crystal	symmetry	case	theory	remark	magnetization M [μB/atom]
orthorhombic Cu2FeGeSe4	Pmn2_1, No. 31	-	mBEEF	not the ground state	0.50
orthorhombic Cu2MnHfS4	Fmm2, No. 42	-	r2SCAN	-	0.00
tetragonal Pd4Co5	I4/mmm, No. 139	ferromagnetically ordered	LDA	-	1.12
MnSO4	Cmcm	-2.4% biaxial strain in the (001) plane	PBEsol	-	0.83